Calculated properties

compound  space group  system  functional  remark  result
a shorted capacitor of polar (Pca21) Hf0.5Zr0.5O2 (001) between W(110) electrodes  -  8 cation planes thick, ordered alloy, bcc W strained to fit the film, abrupt single-domain model, polarization counted from cubic fluorite, with Zr in place of all the outermost cations at its top interface, polarized toward the top interface  TASK on r2SCAN+rVV10 geometries  not checked against measurements  shift of the top interface's electron barrier from the stoichiometric interface's 0.08 eV
Ga dangling bond back-bonded to three As atoms near the Al₂O₃/In₀.₅Ga₀.₅As(110) interface  -  1.2 Å into the In0.5Ga0.5As from interface 1, the upper (110) face of In0.5Ga0.5As against Al2O3, total charge 0, reaction: Ga-H → bare Ga + H on a nearby anion  HSE06 + transition-state theory with a kT/h prefactor  one path at one site in one model; not checked against measurements  log10 of the zero-point-corrected forward rate per second (at 125 °C) -18.1; log10 of the zero-point-corrected forward rate per second (at 400 °C) -5.2; log10 of the zero-point-corrected reverse rate per second (at 125 °C) 3.4; log10 of the zero-point-corrected reverse rate per second (at 400 °C) 7.5
LiF(100)  -  ligand transfer F* + SnCl2 → Cl* + SnFCl, which hands Cl to a top Li atom (originally bonded to 5 F), surface area of 1.18 nm² per cell  rev-vdW-DF2//r2SCAN+rVV10  not checked against measurements; the product has a lower form  reaction energy (from the separated reactants to the separated products) 2.06 eV
an uncharged 180° domain wall in an SnS-type monolayer of Sn2SeTe (Sn and Se above, Sn and Te below)  -  started between two rows, two walls per 10 cells  r2SCAN+rVV10  not checked against measurements; the wall may be at a saddle, and functionals differ widely  wall energy (negative if stripes are preferred) 42.17 meV/Å; wall width (from the steepest gradient between rows) 5.7 Å; peak polar displacement between the walls as a share of the uniform layer's 0.97
H_i near the o-HfO₂(100)/a-SiO₂ interface  -  1.5 Å from interface 2 in a-SiO₂, bonded to 1 O for q = +1 and to 1 Hf + 1 Si for q = -1  DFT-HSE06  one site in one model; its depth differs with its charge; this method missed its lab check; includes rebonding  mass-weighted displacement ΔQ between the charge states (+1/-1) 10.5 amu^½ Å
monoclinic HfO₂  P2₁/c  defect pair of a zirconium atom occupying a hafnium lattice site and a tungsten atom occupying a hafnium lattice site (Zr_{Hf}–W_{Hf}), charge +1, spin 1/2, about C1 symmetry, nucleus: O with 1 W at 1.95 Å and 2 Hf at 2.12 to 2.21 Å, 1.95 Å from the atom with the most spin  r2SCAN on HSE06 geometries  in a test radical the isotropic part was over 25% off the all-electron value  isotropic ¹⁷O hyperfine coupling a -2.93 MHz; axial ¹⁷O hyperfine coupling b (A∥ = a + 2b) -5.50 MHz
Si vacancy with 4 N in place of 4 C beside it near the interface of nitrided SiO2 on the polar faces of 4H-SiC  -  depth 3.2 Å into 4H-SiC measured from interface 1, the (0001) Si face of 4H-SiC facing nitrided SiO₂  DFT-HSE06  one site in one model; this method missed its lab check  transition level above valence band of 4H-SiC (+2/0) 0.66 eV
α-cristobalite SiO2(101) with 4.9 single silanols per nm²  -  band of the bend of OH bonded to Zr (mixed with the motion of the slab's own bonds; torsion of OH bonded to Si; one mode per cell) at the reacting site before the step Zr-O-H* + HfCl4 → Zr-O-HfCl3* + HCl (earlier: ZrCl4 binds at O-H and loses Cl as HCl, then H2O replaces the grafted group's Cl with OH, releasing HCl (three times)), 1.6 nm² cell  r2SCAN+rVV10  not checked against measurements; less sure, as it couples to atoms that were held  infrared intensity (per cell, field normal to the surface) 0.6 km/mol
the reaction NH3* + O* → NH2* + OH* on Rh(100)  -  -  non-spin-polarized r2SCAN+rVV10//rev-vdW-DF2 in VASP  the same calculation in rev-vdW-DF2 missed its lab check; these minima needn't be the lowest  forward barrier from the local minimum just before the transition state 0.500 eV; reverse barrier from the local minimum just after the transition state 0.005 eV
clean 2×1-reconstructed Ge(001) surface  -  band of the rock of PH2 bonded to Ge (one mode per cell) at the reacting site after the step PH3(g) → PH2* + H* (at the two atoms of one dimer (bare Ge and bare Ge)), in-plane cell area of 2.6 nm²  DFT-PBEsol  not checked against measurements; the product may have lower forms  infrared intensity (per cell, field normal to the surface) 1.4 km/mol
γ-InSe in space group R3m with Br on 3.12% of its Se sites, N(Br) = 5.3×10²⁰ cm⁻³  -  bulk layered crystal, periodic array of neutral dopants, site bound to 3 In within the top half of its layer (z axis), at the pristine r2SCAN+rVV10 lattice, dopant on a 3m site, spin-orbit coupling not included  LAK on r2SCAN+rVV10 geometries  not checked against measurements; another form is close in energy, and other methods may prefer it; the sampled k-points may miss some valleys  Fermi level above the conduction band edge (undoped host with as many electrons in jellium) 0.650 eV
Pd₂Si  P6̄2m  tin atom occupying a palladium lattice site (Sn_{Pd}), most favorable crystallographically distinct site  RPBE on r2SCAN geometries  not checked against measurements  solution energy (against bulk Sn and bulk Pd) 1.26 eV
beta-Si₃N₄  P6₃/m  defect pair of a silicon-on-nitrogen antisite and a boron atom occupying a silicon lattice site (Si_{N}–B_{Si}), N site in a shell of 3 Si, mean radius 1.73 Å, charge states -1 and -2 with net moments of 1 μB and 0 μB respectively, the -2 state being metastable  DFT-r2SCAN  one charge is never the lowest (negative U); the same atoms are lower as another defect; this method missed its lab check  transition level above valence band (-1/-2) 4.39 eV; transition level below conduction band (-1/-2) 0.60 eV
homogeneous gas-phase protolytic reaction between InClI₂ and HI producing InI₃ and HCl  -  -  transition-state theory with Eckart tunneling on r2SCAN-D4//ωB97X-D3(BJ)  the same calculation in ωB97M-V missed its lab check on rates; overstated, as the saddle lies below the reactants  log10 of the rate constant in cm³ molecule⁻¹ s⁻¹ (100 °C, high-pressure limit) -10.3; log10 of the rate constant in cm³ molecule⁻¹ s⁻¹ (200 °C, high-pressure limit) -11.0; log10 of the rate constant in cm³ molecule⁻¹ s⁻¹ (300 °C, high-pressure limit) -11.4; log10 of the rate constant in cm³ molecule⁻¹ s⁻¹ (400 °C, high-pressure limit) -11.7
Ti-N bond cleavage of Ti(OH)₃-NHTi(OH)₃ by aqueous HO₂⁻ with retention of its O-O bond, as a cluster model of the oxidised surface of a nitride of Ti  -  plus 3 explicit H2O, etchant conc. 1 M, route beginning with attachment of the incoming group to the metal  ωB97M-V/C-PCM//B3LYP-D4  this method missed its lab check; the metal has fewer neighbors than in many solids, so may react far more easily than its film; the metal may hold too few waters; ωB97M-V's barriers on metals are below measured ones; forms with a further bridge, which can be much lower, were left out  Gibbs energy barrier at 25 °C (largest rise from the reactants or any minimum reached first) 15.5 kJ/mol; log10 of the Eyring rate per bond in s⁻¹ (25 °C, 1 mol/L of etchant) 10.1
O_i near the SiO₂/Al₀.₂₅Ga₀.₇₅N interfaces (polar faces of Al₀.₂₅Ga₀.₇₅N)  -  0.3 Å into the amorphous SiO2 from interface 2, the N face, (000-1), of Al0.25Ga0.75N against SiO2, bonded to 1 Ga + 1 O + 1 Si at charge +2, bonded to 1 Ga + 1 Si at charge -2  DFT-HSE06  one site in one model; a metastable level; not converged with the cell's size; an unsure charge correction; its depth differs with its charge; this method missed its lab check; includes rebonding  vertical level above valence band of Al0.25Ga0.75N (charge -1 to -2) 3.83 eV; relaxation energy after the vertical transition (charge -1 to -2) 2.80 eV; mass-weighted displacement ΔQ between the charge states (-1/-2) 14.6 amu^½ Å